Computed values

formula	symmetry	case	functional	remark	result
AuAl2	Fm-3m	Sc migration by the vacancy mechanism, on Al's site, paired with a vacancy of Al	optB86b-vdW on r²SCAN geometries	the same calculation in r2SCAN missed its lab check	activation energy of diffusion at a fixed vacancy concentration 0.81 eV
amorphous In-Ga oxide (In:Ga = 1:1)	-	Ga atom (bonded to 4 O; 3.97 Å from the defect) at interstitial H (charge -1; as H on metal; nearest metals Ga at 1.5 Å, In at 2.0 Å, In at 2.8 Å, Ga at 3.1 Å and In at 3.5 Å)	DFT-r2SCAN	not checked against measurements; a learned potential made the glass; usually not the lowest form at this charge; without the cell's charged background, about 0.2 eV higher per unit of positive charge; with the core hole its sign may differ	initial-state Ga 1s binding-energy shift (relative to its element's mean in the defect-free film) -0.36 eV; initial-state Ga 1s binding-energy shift (relative to the same atom without the defect) 0.06 eV